Simulation summary

compound	case	theory	remark	V 2p3/2 BE (vs. E_vac of the adsorbate-free surface, one-point calibration to experiment) [eV]
(101)-oriented α-cristobalite SiO2 with a single-silanol surface concentration of 4.9 × 10¹⁴ cm⁻²	V atom (in C3H8O3V; bonded to 3 O, and to O of the surface) of the adsorbed product of the step O-VO(OiPr)2* + H2O → O-VO(OH)(OiPr)* + iPrOH (earlier: VO(OiPr)3 binds at O-H and loses OiPr as iPrOH), coverage = 0.61/nm2	HSE06 ΔSCF on r²SCAN+rVV10 geometries	its lab check passed, but had no case like this; its calibration, in a metal, may not carry over; the product may have lower forms; less sure, as electrons probably drifted into a level that the hole pulls down; less sure for a transition metal in a compound	523.39